At the r2SCAN+rVV10 level, wurtzite ZnO with Sn on 2.08% of the cation sites and compensating vacancies on 2.08% of the cation sites (stress-free, one quasi-random Zn46SnO48 cell) shows a mean Bader net atomic charge on zinc of 1.29 e, a mean Bader net atomic charge on tin of 2.43 e and a mean Bader net atomic charge on oxygen of -1.29 e.